First-principles data

triclinic Ga3V4Si5 (P1) / WC (remark: doubtful: it includes the strain energy of another functional's geometry) / mixing enthalpy with respect to Fddd VGa2 and Fddd VSi2 -5.467 meV atom⁻¹